DFT results

[MS1] monoclinic Cd₄HgS₄Te (space group Cm) (remark: doubtful: it includes the strain energy of another functional's geometry): ΔEf = -0.51 eV atom⁻¹
[DFT-PBEsol] orthorhombic Cu₅RuAl₆ (space group Cmmm): ΔEf = -0.32 eV atom⁻¹
[MS2] tetragonal AgCd₂AlSe₄ (space group I4̄2m) (remark: doubtful: it includes the strain energy of another functional's geometry): ΔEf = -0.60 eV atom⁻¹
[DFT-PBEsol] tetragonal Ni₃Al (space group I4/mmm): ΔEf = -0.42 eV atom⁻¹; vs experiment: Ni3Al (α', Pm-3m): formation enthalpy = -150.8 kJ/mol